{"formula": "triclinic O4 Ti1 V1", "sg": "P-1", "case": "N-for-O substitution (N_O) (site 3 of 4), 1 out of 24", "xc": "r²SCAN", "net spin magnetization integrated over the cell [μ_B]": 5, "largest single-site spin moment (m_max) [μ_B]": 0.765}